First-principles data

C7H9NO2Se in P1, +1.2% uniaxial strain along [001] by r²SCAN+D3(BJ) (remark: doubtful: the cell isn't fully relaxed) -> strain energy 0.141 meV atom⁻¹, uniaxial normal stress (compression negative) 0.435 GPa